Computed values

solid Sn(C5H10NS2)2(tBu)2 (C5H10NS2 has SMILES CC(C)N(C)C(=S)[S-]) (molecular crystal, space group P2/c, 2 formula units per primitive cell) was studied in r²SCAN+rVV10//rev-vdW-DF2 (remark: the same calculation in rev-vdW-DF2 missed its lab check on differences between like compounds), where its static sublimation energy without vibrational contributions equals 174.5 kJ mol⁻¹ and its enthalpy of sublimation at 298 K, estimated as the static sublimation energy minus 2RT equals 169.6 kJ mol⁻¹.